Simulation summary

Task: estimate the r2SCAN result for Ta4Cr3 in P6/mmm (+3.6% uniaxial strain along [0001]).
Answer: unit cell dimension a 4.826 Å, c-axis length 5.426 Å, mass density 13.35 g/cm3, average nearest-neighbour interatomic distance 2.601 Å, shortest center-to-vertex distance in the Cr coordination polyhedron 2.413 Å and maximum first-shell bond length around chromium 2.413 Å